Relaxed structures from a DFT study of W substituting for Si at the coincidence interface of C54 TiSi2(001) with Ru(0001)

They can include metastable forms and reference structures, such as a clean host or a free molecule. Learned potentials proposed many of the starting structures, and made any amorphous part.

A slab (Ru48Si55Ti28W), relaxed in r2SCAN with the first 24 atoms held:
132
Lattice="9.5153 0 0 4.7153 8.2648 0 0 0 34.15" pbc="T T F"
Ru 4.803 2.753 12.722
Ru 9.56 2.753 12.722
Ru 7.16 6.886 12.722
Ru 11.917 6.886 12.722
Ru 0.071 0.02 12.765
Ru 4.828 0.02 12.765
Ru 2.451 1.391 12.802
Ru 7.209 1.391 12.802
Ru 2.429 4.152 12.765
Ru 7.186 4.152 12.765
Ru 4.808 5.523 12.802
Ru 9.566 5.523 12.802
Si 1.7 2.829 14.694
Si 6.458 2.829 14.694
Si 4.114 4.127 14.698
Si 8.872 4.127 14.698
Si 4.057 6.962 14.694
Si 8.815 6.962 14.694
Si 6.471 8.259 14.698
Si 11.229 8.259 14.698
Ti 4.128 1.396 14.869
Ti 8.885 1.396 14.869
Ti 6.485 5.529 14.869
Ti 11.243 5.529 14.869
Ru 1.663 0.004 6.504
Ru 6.421 0.004 6.504
Ru 4.032 1.383 6.506
Ru 8.79 1.383 6.506
Ru 1.649 2.764 6.504
Ru 6.407 2.764 6.504
Ru 4.021 4.136 6.504
Ru 8.778 4.136 6.504
Ru 6.39 5.515 6.506
Ru 11.147 5.515 6.506
Ru 4.007 6.897 6.504
Ru 8.765 6.897 6.504
Ru 0.073 0.011 8.525
Ru 4.83 0.011 8.525
Ru 2.446 1.387 8.524
Ru 7.203 1.387 8.524
Ru 4.816 2.761 8.523
Ru 9.574 2.761 8.523
Ru 2.431 4.144 8.525
Ru 7.188 4.144 8.525
Ru 4.803 5.519 8.524
Ru 9.561 5.519 8.524
Ru 7.174 6.894 8.523
Ru 11.932 6.894 8.523
Ru 1.664 0.004 10.619
Ru 6.421 0.004 10.619
Ru 4.027 1.385 10.639
Ru 8.784 1.385 10.639
Ru 1.639 2.765 10.619
Ru 6.396 2.765 10.619
Ru 4.021 4.136 10.619
Ru 8.779 4.136 10.619
Ru 6.384 5.517 10.639
Ru 11.142 5.517 10.639
Ru 3.996 6.897 10.62
Ru 8.754 6.897 10.62
Si 0.67 0.802 16.944
Si 5.425 0.799 16.947
Ti 5.361 3.553 16.916
Ti 10.118 3.554 16.916
Si 3.025 4.933 16.949
Si 7.784 4.932 16.945
Ti 7.719 7.686 16.913
Ti 12.476 7.685 16.916
Si 2.937 2.169 16.959
Si 7.695 2.165 16.958
Si 5.294 6.299 16.956
Si 10.053 6.298 16.96
Si 3.049 0.812 19.078
Si 7.807 0.812 19.08
Si 5.337 2.156 19.074
Si 10.09 2.156 19.074
Ti 2.99 3.55 19.091
Ti 7.751 3.548 19.081
Si 5.404 4.945 19.078
Si 10.165 4.944 19.083
Si 7.699 6.287 19.067
Si 12.451 6.288 19.077
Ti 5.35 7.682 19.08
Ti 10.111 7.681 19.088
Si 4.166 0.085 21.209
Si 8.929 0.088 21.211
Ti 1.814 1.49 21.208
Ti 6.57 1.478 21.214
Si 4.216 2.876 21.213
Si 8.976 2.881 21.211
Si 6.523 4.218 21.204
Si 11.281 4.223 21.234
Ti 4.171 5.614 21.215
Ti 8.924 5.609 21.213
Si 6.577 7.011 21.194
Si 11.334 7 21.223
Si 1.777 0.075 23.299
Si 6.555 0.073 23.349
Ti 4.194 1.472 23.338
Ti 8.945 1.49 23.334
Si 6.58 2.891 23.334
Si 4.148 4.207 23.344
Ti 6.552 5.62 23.317
Si 8.966 7.003 23.335
Si 1.844 2.872 23.369
Si 8.9 4.217 23.364
Ti 11.291 5.617 23.378
Si 4.178 7.015 23.354
Si 0.653 0.796 25.437
Ti 7.714 7.672 25.425
Si 5.451 0.827 25.459
Si 3.001 2.094 25.513
Si 7.737 2.195 25.454
Ti 5.35 3.537 25.517
Ti 10.162 3.559 25.534
Si 3.026 4.902 25.471
Si 7.71 4.945 25.456
Si 5.35 6.261 25.48
Ti 12.483 7.662 25.532
Si 10.055 6.305 25.57
Si 10.22 2.007 27.543
Si 7.88 1.007 27.56
Si 5.27 2.047 27.564
Ti 3 3.482 27.571
Ti 7.828 3.585 27.596
Si 5.652 5.114 27.634
Si 12.602 6.053 27.6
W 7.97 6.327 27.573
Ti 5.371 7.689 27.598
Ti 10.333 7.755 27.677
Si 3.11 0.633 27.752
Si 10.205 5.076 27.781

A slab (Ru48Si55Ti28W), relaxed in r2SCAN with the first 24 atoms held:
132
Lattice="9.5153 0 0 4.7153 8.2648 0 0 0 34.15" pbc="T T F"
Ru 4.803 2.753 12.722
Ru 9.56 2.753 12.722
Ru 7.16 6.886 12.722
Ru 11.917 6.886 12.722
Ru 0.071 0.02 12.765
Ru 4.828 0.02 12.765
Ru 2.451 1.391 12.802
Ru 7.209 1.391 12.802
Ru 2.429 4.152 12.765
Ru 7.186 4.152 12.765
Ru 4.808 5.523 12.802
Ru 9.566 5.523 12.802
Si 1.7 2.829 14.694
Si 6.458 2.829 14.694
Si 4.114 4.127 14.698
Si 8.872 4.127 14.698
Si 4.057 6.962 14.694
Si 8.815 6.962 14.694
Si 6.471 8.259 14.698
Si 11.229 8.259 14.698
Ti 4.128 1.396 14.869
Ti 8.885 1.396 14.869
Ti 6.485 5.529 14.869
Ti 11.243 5.529 14.869
W 11.927 6.906 4.843
Ru 6.347 0.135 6.413
Ru 11.082 5.402 6.42
Ru 4.139 6.897 6.416
Ru 4.043 1.407 6.497
Ru 8.804 1.413 6.496
Ru 1.625 2.771 6.497
Ru 6.383 2.767 6.496
Ru 4.038 4.109 6.497
Ru 8.789 4.118 6.496
Ru 6.397 5.542 6.498
Ru 8.733 6.899 6.495
Ru 6.391 8.253 6.495
Ru 0.075 0.024 8.534
Ru 4.818 0.007 8.536
Ru 2.445 1.39 8.527
Ru 7.211 1.397 8.536
Ru 4.82 2.757 8.53
Ru 9.576 2.769 8.527
Ru 2.441 4.137 8.538
Ru 7.189 4.146 8.528
Ru 4.803 5.506 8.536
Ru 9.55 5.526 8.535
Ru 7.166 6.897 8.527
Ru 11.93 6.896 8.532
Ru 1.665 0.008 10.62
Ru 6.415 0.014 10.604
Ru 4.026 1.385 10.639
Ru 1.64 2.765 10.621
Ru 6.398 2.768 10.621
Ru 4.02 4.141 10.631
Ru 8.778 4.139 10.621
Ru 6.382 5.517 10.64
Ru 11.139 5.514 10.627
Ru 4.006 6.897 10.604
Ru 8.756 6.898 10.632
Ru 8.781 1.381 10.651
Si 0.666 0.797 16.947
Si 5.423 0.796 16.946
Ti 10.114 3.548 16.919
Ti 5.359 3.551 16.913
Si 3.022 4.928 16.946
Si 7.782 4.93 16.948
Ti 7.717 7.681 16.918
Ti 12.473 7.679 16.913
Si 2.933 2.161 16.959
Si 7.691 2.162 16.956
Si 5.293 6.295 16.957
Si 10.049 6.292 16.96
Si 3.046 0.807 19.088
Si 7.807 0.804 19.074
Si 5.33 2.154 19.067
Si 10.089 2.15 19.082
Ti 2.987 3.545 19.084
Ti 7.747 3.542 19.085
Si 5.404 4.94 19.075
Si 10.158 4.941 19.085
Si 7.693 6.281 19.079
Si 12.448 6.284 19.069
Ti 5.351 7.676 19.085
Ti 10.105 7.678 19.085
Si 4.164 0.076 21.219
Si 8.921 0.081 21.21
Ti 1.807 1.476 21.226
Ti 6.565 1.476 21.194
Si 4.211 2.872 21.209
Si 8.969 2.877 21.219
Si 6.517 4.211 21.211
Si 11.275 4.21 21.218
Ti 4.165 5.609 21.203
Ti 8.923 5.609 21.227
Si 6.573 7.008 21.218
Si 11.331 7.006 21.212
Si 6.529 0.087 23.324
Ti 4.19 1.483 23.336
Ti 8.944 1.47 23.336
Si 6.604 2.865 23.324
Si 4.124 4.213 23.331
Ti 6.544 5.605 23.335
Ti 11.304 5.613 23.335
Si 4.209 7.003 23.332
Si 1.813 0.073 23.367
Si 1.804 2.879 23.368
Si 8.908 4.222 23.386
Si 8.94 6.994 23.387
Ti 5.347 3.535 25.442
Ti 12.501 7.681 25.444
Si 0.631 0.785 25.467
Si 5.392 0.841 25.478
Si 7.74 2.111 25.477
Si 2.986 2.166 25.466
Si 7.663 4.866 25.47
Si 2.982 4.984 25.508
Si 5.351 6.232 25.508
Si 10.185 6.351 25.471
Ti 10.117 3.576 25.554
Ti 7.731 7.64 25.554
Si 8.924 5.608 27.328
Si 7.946 0.713 27.638
Si 3.013 0.936 27.563
Si 10.118 2.015 27.564
Si 5.184 2.24 27.639
Ti 7.644 3.414 27.611
Ti 2.904 3.582 27.562
Si 5.377 4.901 27.632
Si 12.469 6.313 27.631
Ti 5.427 7.634 27.562
Ti 10.202 7.803 27.612

A slab (Ru48Si55Ti28W), relaxed in r2SCAN with the first 24 atoms held:
132
Lattice="9.5153 0 0 4.7153 8.2648 0 0 0 34.15" pbc="T T F"
Ru 4.803 2.753 12.722
Ru 9.56 2.753 12.722
Ru 7.16 6.886 12.722
Ru 11.917 6.886 12.722
Ru 0.071 0.02 12.765
Ru 4.828 0.02 12.765
Ru 2.451 1.391 12.802
Ru 7.209 1.391 12.802
Ru 2.429 4.152 12.765
Ru 7.186 4.152 12.765
Ru 4.808 5.523 12.802
Ru 9.566 5.523 12.802
Si 1.7 2.829 14.694
Si 6.458 2.829 14.694
Si 4.114 4.127 14.698
Si 8.872 4.127 14.698
Si 4.057 6.962 14.694
Si 8.815 6.962 14.694
Si 6.471 8.259 14.698
Si 11.229 8.259 14.698
Ti 4.128 1.396 14.869
Ti 8.885 1.396 14.869
Ti 6.485 5.529 14.869
Ti 11.243 5.529 14.869
W 7.97 5.49 4.847
Ru 8.861 4.019 6.403
Ru 6.25 5.534 6.404
Ru 8.824 7.013 6.397
Ru 1.649 0.029 6.482
Ru 6.414 0.02 6.501
Ru 4.046 1.384 6.502
Ru 8.805 1.383 6.504
Ru 1.645 2.75 6.5
Ru 6.395 2.747 6.479
Ru 4.009 4.154 6.501
Ru 11.173 5.52 6.483
Ru 3.995 6.886 6.5
Ru 0.071 0.002 8.518
Ru 2.455 1.385 8.517
Ru 7.213 1.393 8.515
Ru 4.815 2.773 8.512
Ru 2.423 4.138 8.518
Ru 7.193 4.153 8.516
Ru 9.551 5.522 8.52
Ru 7.177 6.89 8.519
Ru 11.924 6.901 8.514
Ru 4.849 0.041 8.58
Ru 9.594 2.727 8.583
Ru 4.768 5.52 8.585
Ru 1.664 0.002 10.615
Ru 6.438 0.005 10.625
Ru 4.019 1.399 10.644
Ru 8.778 1.371 10.647
Ru 1.657 2.765 10.628
Ru 6.397 2.768 10.612
Ru 4.01 4.122 10.627
Ru 8.774 4.143 10.606
Ru 6.394 5.517 10.625
Ru 11.138 5.518 10.633
Ru 3.986 6.915 10.627
Ru 8.752 6.892 10.608
Si 0.667 0.798 16.947
Si 5.423 0.796 16.945
Ti 10.117 3.55 16.918
Ti 5.359 3.551 16.913
Si 3.024 4.929 16.945
Si 7.783 4.932 16.947
Ti 7.717 7.682 16.918
Ti 12.474 7.681 16.913
Si 2.934 2.162 16.959
Si 7.693 2.164 16.956
Si 5.294 6.295 16.959
Si 10.05 6.295 16.959
Si 3.048 0.808 19.088
Si 7.808 0.806 19.074
Si 5.33 2.154 19.067
Si 10.091 2.152 19.082
Ti 2.987 3.546 19.084
Ti 7.749 3.544 19.084
Si 5.405 4.94 19.075
Si 10.16 4.943 19.085
Si 7.695 6.282 19.078
Si 12.449 6.284 19.069
Ti 5.352 7.677 19.085
Ti 10.106 7.679 19.085
Si 4.165 0.077 21.219
Si 8.922 0.082 21.209
Ti 1.808 1.478 21.225
Ti 6.566 1.477 21.193
Si 4.213 2.873 21.209
Si 8.97 2.878 21.218
Si 6.518 4.212 21.211
Si 11.276 4.211 21.218
Ti 4.166 5.61 21.202
Ti 8.924 5.61 21.227
Si 6.574 7.009 21.218
Si 11.332 7.007 21.211
Si 6.529 0.088 23.323
Ti 4.191 1.484 23.336
Ti 8.944 1.471 23.336
Si 6.605 2.866 23.323
Si 4.125 4.214 23.331
Ti 6.546 5.606 23.334
Ti 11.305 5.614 23.335
Si 4.21 7.004 23.331
Si 1.814 0.074 23.367
Si 1.805 2.88 23.367
Si 8.909 4.223 23.385
Si 8.941 6.996 23.387
Ti 5.348 3.536 25.442
Ti 12.501 7.682 25.442
Si 0.632 0.786 25.466
Si 5.393 0.842 25.478
Si 7.741 2.111 25.477
Si 2.987 2.168 25.466
Si 7.665 4.867 25.469
Si 2.983 4.985 25.508
Si 5.351 6.233 25.507
Si 10.185 6.351 25.471
Ti 10.118 3.577 25.554
Ti 7.731 7.642 25.554
Si 8.923 5.61 27.328
Si 7.948 0.713 27.638
Si 3.013 0.938 27.563
Si 10.119 2.016 27.563
Si 5.185 2.242 27.639
Ti 7.645 3.415 27.611
Ti 2.904 3.584 27.562
Si 5.378 4.901 27.631
Si 12.471 6.317 27.631
Ti 5.428 7.635 27.561
Ti 10.202 7.804 27.612

A slab (Ru48Si55Ti28W), relaxed in r2SCAN with the first 24 atoms held:
132
Lattice="9.5153 0 0 4.7153 8.2648 0 0 0 34.15" pbc="T T F"
Ru 4.803 2.753 12.722
Ru 9.56 2.753 12.722
Ru 7.16 6.886 12.722
Ru 11.917 6.886 12.722
Ru 0.071 0.02 12.765
Ru 4.828 0.02 12.765
Ru 2.451 1.391 12.802
Ru 7.209 1.391 12.802
Ru 2.429 4.152 12.765
Ru 7.186 4.152 12.765
Ru 4.808 5.523 12.802
Ru 9.566 5.523 12.802
Si 1.7 2.829 14.694
Si 6.458 2.829 14.694
Si 4.114 4.127 14.698
Si 8.872 4.127 14.698
Si 4.057 6.962 14.694
Si 8.815 6.962 14.694
Si 6.471 8.259 14.698
Si 11.229 8.259 14.698
Ti 4.128 1.396 14.869
Ti 8.885 1.396 14.869
Ti 6.485 5.529 14.869
Ti 11.243 5.529 14.869
Ru 1.663 0.004 6.504
Ru 6.421 0.004 6.504
Ru 4.032 1.383 6.506
Ru 8.79 1.383 6.506
Ru 1.649 2.765 6.504
Ru 6.407 2.764 6.504
Ru 4.021 4.136 6.504
Ru 8.779 4.136 6.504
Ru 6.389 5.515 6.506
Ru 11.147 5.515 6.506
Ru 4.007 6.897 6.504
Ru 8.765 6.897 6.504
Ru 0.073 0.011 8.525
Ru 4.83 0.011 8.526
Ru 2.445 1.387 8.525
Ru 7.203 1.387 8.525
Ru 4.816 2.761 8.523
Ru 9.574 2.761 8.523
Ru 2.431 4.144 8.525
Ru 7.188 4.144 8.526
Ru 4.803 5.519 8.525
Ru 9.561 5.519 8.525
Ru 7.174 6.894 8.523
Ru 11.931 6.894 8.523
Ru 1.664 0.004 10.62
Ru 6.421 0.004 10.62
Ru 4.026 1.385 10.639
Ru 8.784 1.384 10.639
Ru 1.639 2.765 10.62
Ru 6.396 2.765 10.62
Ru 4.021 4.136 10.619
Ru 8.779 4.136 10.62
Ru 6.384 5.517 10.639
Ru 11.142 5.517 10.638
Ru 3.996 6.897 10.62
Ru 8.754 6.897 10.62
Si 0.668 0.803 16.944
Si 5.424 0.8 16.948
Ti 5.359 3.55 16.915
Ti 10.119 3.555 16.918
Si 7.783 4.934 16.945
Ti 7.717 7.684 16.917
Ti 12.477 7.683 16.915
Si 2.937 2.165 16.961
Si 7.694 2.166 16.955
Si 3.023 4.932 16.95
Si 5.294 6.298 16.954
Si 10.053 6.301 16.958
Si 3.053 0.808 19.081
Si 7.804 0.812 19.071
Si 5.326 2.159 19.081
Si 10.092 2.155 19.072
Ti 2.991 3.548 19.091
Ti 7.75 3.548 19.079
Si 5.401 4.944 19.072
Si 10.16 4.946 19.089
Si 7.695 6.286 19.076
Si 12.451 6.288 19.079
Ti 5.35 7.68 19.076
Ti 10.112 7.68 19.089
Si 4.161 0.067 21.217
Si 8.923 0.08 21.194
Ti 1.808 1.485 21.204
Ti 6.564 1.467 21.201
Si 4.219 2.898 21.232
Si 8.967 2.878 21.206
Si 6.511 4.217 21.198
Si 11.274 4.239 21.223
Ti 4.164 5.598 21.211
Ti 8.92 5.61 21.229
Si 6.566 7.008 21.204
Si 11.326 6.994 21.236
Si 1.829 0.095 23.334
Si 6.524 0.08 23.349
Ti 4.198 1.482 23.314
Ti 8.949 1.47 23.313
Si 1.799 2.883 23.326
Si 6.602 2.874 23.301
Ti 6.579 5.605 23.314
Si 4.182 7.018 23.302
Si 8.927 4.2 23.368
Ti 11.316 5.614 23.412
Si 8.968 7.009 23.386
Si 4.052 4.281 23.493
Si 3.02 2.381 25.332
Si 5.274 6.213 25.342
Si 0.606 0.692 25.434
Si 7.744 2.151 25.436
Ti 5.45 3.528 25.45
Ti 12.466 7.703 25.448
Si 5.373 0.846 25.492
Si 7.798 5.001 25.457
Ti 7.705 7.733 25.527
Ti 10.138 3.494 25.553
Si 10.213 6.252 25.65
W 3.181 5.02 26.306
Ti 7.878 3.617 27.534
Ti 4.942 7.414 27.528
Si 7.733 0.914 27.558
Si 10.126 1.764 27.581
Si 7.348 6.206 27.634
Si 5.617 2.176 27.709
Si 10.453 4.954 27.747
Ti 9.733 7.836 27.664
Ti 3.098 2.794 27.771
Si 5.306 4.608 27.796
Si 2.523 0.236 28.131
Si 12.046 6.83 28.061

A slab (Ru48Si55Ti28W), relaxed in r2SCAN with the first 24 atoms held:
132
Lattice="9.5153 0 0 4.7153 8.2648 0 0 0 34.15" pbc="T T F"
Ru 4.803 2.753 12.722
Ru 9.56 2.753 12.722
Ru 7.16 6.886 12.722
Ru 11.917 6.886 12.722
Ru 0.071 0.02 12.765
Ru 4.828 0.02 12.765
Ru 2.451 1.391 12.802
Ru 7.209 1.391 12.802
Ru 2.429 4.152 12.765
Ru 7.186 4.152 12.765
Ru 4.808 5.523 12.802
Ru 9.566 5.523 12.802
Si 1.7 2.829 14.694
Si 6.458 2.829 14.694
Si 4.114 4.127 14.698
Si 8.872 4.127 14.698
Si 4.057 6.962 14.694
Si 8.815 6.962 14.694
Si 6.471 8.259 14.698
Si 11.229 8.259 14.698
Ti 4.128 1.396 14.869
Ti 8.885 1.396 14.869
Ti 6.485 5.529 14.869
Ti 11.243 5.529 14.869
W 11.927 6.906 4.843
Ru 6.347 0.135 6.413
Ru 11.082 5.402 6.42
Ru 4.139 6.897 6.416
Ru 4.043 1.407 6.497
Ru 8.804 1.413 6.496
Ru 1.624 2.771 6.497
Ru 6.383 2.767 6.496
Ru 4.037 4.109 6.497
Ru 8.789 4.119 6.496
Ru 6.397 5.542 6.498
Ru 8.733 6.899 6.495
Ru 6.391 8.253 6.495
Ru 0.075 0.024 8.534
Ru 4.818 0.007 8.536
Ru 2.445 1.39 8.527
Ru 7.211 1.397 8.536
Ru 4.82 2.757 8.53
Ru 9.576 2.77 8.527
Ru 2.441 4.138 8.538
Ru 7.188 4.146 8.528
Ru 4.803 5.506 8.537
Ru 9.55 5.526 8.535
Ru 7.166 6.897 8.527
Ru 11.93 6.896 8.532
Ru 1.665 0.008 10.62
Ru 6.415 0.014 10.604
Ru 4.026 1.385 10.639
Ru 1.64 2.765 10.621
Ru 6.398 2.768 10.621
Ru 4.02 4.141 10.631
Ru 8.778 4.139 10.621
Ru 6.382 5.517 10.64
Ru 11.139 5.514 10.627
Ru 4.006 6.897 10.604
Ru 8.756 6.898 10.631
Ru 8.781 1.382 10.651
Si 0.667 0.799 16.946
Si 5.425 0.8 16.945
Ti 10.116 3.55 16.916
Ti 5.36 3.552 16.914
Si 3.023 4.93 16.946
Si 7.782 4.931 16.948
Ti 7.717 7.683 16.916
Ti 12.474 7.682 16.915
Si 2.935 2.164 16.958
Si 7.692 2.165 16.958
Si 5.294 6.295 16.958
Si 10.051 6.295 16.958
Si 3.048 0.809 19.083
Si 7.804 0.808 19.076
Si 5.331 2.155 19.074
Si 10.092 2.152 19.075
Ti 2.992 3.547 19.085
Ti 7.749 3.545 19.088
Si 5.408 4.942 19.081
Si 10.162 4.942 19.079
Si 7.694 6.285 19.075
Si 12.453 6.286 19.072
Ti 5.352 7.679 19.084
Ti 10.107 7.68 19.08
Si 4.17 0.083 21.211
Si 8.927 0.089 21.204
Ti 1.811 1.48 21.217
Ti 6.567 1.486 21.207
Si 4.217 2.881 21.221
Si 8.974 2.879 21.216
Si 6.52 4.214 21.223
Si 11.279 4.211 21.212
Ti 4.165 5.602 21.211
Ti 8.925 5.611 21.214
Si 6.572 7.002 21.217
Si 11.326 7.008 21.203
Si 1.795 0.083 23.342
Si 6.544 0.083 23.317
Ti 4.188 1.475 23.334
Ti 8.941 1.48 23.333
Ti 11.317 5.611 23.32
Si 4.19 7.007 23.315
Si 1.828 2.889 23.36
Si 6.589 2.881 23.365
Si 4.149 4.21 23.378
Si 8.912 4.206 23.353
Ti 6.57 5.611 23.354
Si 8.962 7.003 23.36
Si 10.091 6.239 25.442
Si 5.322 6.308 25.43
Ti 12.494 7.673 25.435
Si 5.384 0.723 25.456
Si 0.631 0.842 25.463
Si 7.726 2.117 25.483
Si 2.996 2.165 25.465
Ti 10.129 3.566 25.525
Si 7.788 4.933 25.532
Si 2.964 4.985 25.526
Ti 7.698 7.671 25.512
Ti 5.363 3.519 25.564
Si 7.784 0.767 27.579
Si 2.981 0.946 27.571
Si 5.361 1.86 27.612
Si 10.068 2.098 27.579
Ti 3.047 3.546 27.572
Ti 7.632 3.478 27.598
Si 5.335 5.176 27.551
Si 12.422 6.287 27.647
Ti 10.041 7.509 27.552
Ti 5.353 7.719 27.553
Si 7.693 6.127 27.659

A slab (Ru48Si55Ti28W), relaxed in r2SCAN with the first 24 atoms held:
132
Lattice="9.5153 0 0 4.7153 8.2648 0 0 0 34.15" pbc="T T F"
Ru 4.803 2.753 12.722
Ru 9.56 2.753 12.722
Ru 7.16 6.886 12.722
Ru 11.917 6.886 12.722
Ru 0.071 0.02 12.765
Ru 4.828 0.02 12.765
Ru 2.451 1.391 12.802
Ru 7.209 1.391 12.802
Ru 2.429 4.152 12.765
Ru 7.186 4.152 12.765
Ru 4.808 5.523 12.802
Ru 9.566 5.523 12.802
Si 1.7 2.829 14.694
Si 6.458 2.829 14.694
Si 4.114 4.127 14.698
Si 8.872 4.127 14.698
Si 4.057 6.962 14.694
Si 8.815 6.962 14.694
Si 6.471 8.259 14.698
Si 11.229 8.259 14.698
Ti 4.128 1.396 14.869
Ti 8.885 1.396 14.869
Ti 6.485 5.529 14.869
Ti 11.243 5.529 14.869
W 7.97 5.489 4.846
Ru 8.861 4.019 6.403
Ru 6.25 5.534 6.403
Ru 8.824 7.012 6.397
Ru 1.649 0.029 6.482
Ru 6.414 0.02 6.501
Ru 4.045 1.384 6.501
Ru 8.805 1.383 6.504
Ru 1.645 2.75 6.5
Ru 6.395 2.747 6.479
Ru 4.009 4.153 6.501
Ru 11.173 5.519 6.483
Ru 3.995 6.885 6.5
Ru 0.071 0.002 8.518
Ru 2.455 1.385 8.517
Ru 7.213 1.393 8.515
Ru 4.815 2.772 8.512
Ru 2.422 4.137 8.518
Ru 7.193 4.153 8.516
Ru 9.551 5.522 8.52
Ru 7.177 6.889 8.519
Ru 11.924 6.901 8.514
Ru 4.849 0.041 8.58
Ru 9.594 2.727 8.583
Ru 4.768 5.52 8.585
Ru 1.664 0.002 10.615
Ru 6.438 0.005 10.625
Ru 4.019 1.399 10.644
Ru 8.778 1.371 10.647
Ru 1.657 2.765 10.627
Ru 6.397 2.768 10.612
Ru 4.01 4.122 10.627
Ru 8.774 4.143 10.606
Ru 6.394 5.517 10.625
Ru 11.138 5.518 10.633
Ru 3.986 6.915 10.627
Ru 8.752 6.892 10.607
Si 0.667 0.798 16.946
Si 5.424 0.799 16.946
Ti 5.359 3.551 16.914
Ti 10.118 3.55 16.916
Si 3.024 4.929 16.946
Si 7.782 4.93 16.947
Ti 7.717 7.682 16.915
Ti 12.475 7.682 16.915
Si 2.935 2.163 16.959
Si 7.694 2.165 16.957
Si 5.294 6.294 16.96
Si 10.05 6.295 16.957
Si 3.049 0.808 19.083
Si 7.804 0.808 19.077
Si 5.33 2.153 19.074
Si 10.092 2.152 19.075
Ti 2.992 3.546 19.086
Ti 7.749 3.545 19.087
Si 5.408 4.941 19.081
Si 10.162 4.942 19.079
Si 7.695 6.284 19.075
Si 12.453 6.285 19.072
Ti 5.353 7.678 19.084
Ti 10.107 7.679 19.08
Si 4.169 0.081 21.211
Si 8.927 0.088 21.204
Ti 1.811 1.478 21.217
Ti 6.567 1.484 21.207
Si 4.217 2.879 21.221
Si 8.973 2.877 21.215
Si 6.519 4.212 21.222
Si 11.278 4.209 21.212
Ti 4.165 5.601 21.212
Ti 8.924 5.609 21.215
Si 6.572 7.001 21.217
Si 11.325 7.006 21.203
Si 1.794 0.08 23.342
Si 6.544 0.081 23.317
Ti 4.187 1.473 23.334
Ti 8.94 1.478 23.333
Ti 11.316 5.608 23.321
Si 4.189 7.005 23.315
Si 1.828 2.887 23.36
Si 6.588 2.879 23.365
Si 4.148 4.208 23.378
Si 8.911 4.205 23.353
Ti 6.57 5.609 23.354
Si 8.962 7.001 23.36
Si 10.09 6.237 25.443
Si 5.321 6.306 25.43
Ti 12.493 7.671 25.436
Si 5.383 0.72 25.456
Si 0.63 0.84 25.464
Si 7.725 2.115 25.483
Si 2.995 2.162 25.465
Ti 10.128 3.564 25.525
Si 7.787 4.931 25.532
Si 2.964 4.982 25.526
Ti 7.698 7.669 25.513
Ti 5.362 3.516 25.564
Si 7.783 0.767 27.578
Si 2.981 0.943 27.572
Si 5.361 1.857 27.613
Si 10.067 2.096 27.579
Ti 3.047 3.543 27.572
Ti 7.631 3.477 27.598
Si 5.333 5.173 27.551
Si 12.42 6.282 27.646
Ti 10.04 7.507 27.553
Ti 5.351 7.717 27.553
Si 7.69 6.125 27.66
